* ordered Ta0.5Nb0.5C (Fd-3m): rVV10 (remark: doubtful: it includes the strain energy of another functional's geometry) E − E(R-3m ordering) -0.173 meV/atom